{"compound": "CrGa₂Ir", "space_group": "Fm3̄m", "system": "Si incorporated on the Ga sublattice, 1/16 substitution", "method": "DFT-PBEsol", "N(E) within ~0.4 eV of EF [states/eV per atom]": 0.718, "DOS spin polarization near EF [%]": -38.44, "cell spin magnetic moment [Bohr magnetons]": 22.14, "maximum site-projected spin moment [Bohr magnetons]": 2.672}